According to rVV10, arsenic incorporated on the silver sublattice in AgNCO in #11 (1/8 substitution) has a substitution energy of 1.60 eV.